Calculated properties

The (110) surface of Co2ZrAl [Fm-3m] (ending in Co2ZrAl over Co2ZrAl) was studied in r2SCAN, where its on-site magnetic moment μ of the outermost Co atoms equals 1.40 μB.
Within HSE06, the (001) surface of Si2BP [I-42d] (outermost layer BP, subsurface 2 Si, from the bulk band edges) is found to have an electron affinity χ of 4.44 eV.
The (211) surface of Ir3Si7 [Im-3m] (outermost layer 4 Si, subsurface 2 Si) was studied in r2SCAN, where its vacuum work function equals 5.08 eV.
A randomly substituted solid solution of MgSiP1.267As0.733 [I-42d] was studied in r2SCAN, where its formation energy per atom equals -0.48 eV/atom.
The (11-1) surface of ordered BeSnAs1.5P0.5 [C2] (outermost layer P, subsurface BeSn, from the bulk band edges) was studied in HSE06, where its ionization potential (IP) equals 5.40 eV.
Zn interstitial migration in garnet Y3Al5O12 [Ia-3d] (q = +2) was studied in r2SCAN, where its migration energy (E_m) for three-dimensional transport equals 0.81 eV.
Within r2SCAN, dilute Hf replacing Cr in Cr3B4 [Immm] is found to have a solution energy referenced to the solute chemical potential at saturation of 1.36 eV and a solute relaxation volume of 7.8 Å³ per solute atom.
Within r2SCAN with HSE06 band edges, La replacing Ca in Ca3ZrSi2O9 [P2_1/c] (Wyckoff position 4e at (0.12, 0.17, 0.09)) is found to have a full width at half maximum of the emission band at 300 K for hole capture at charge 0 of 0.72 eV.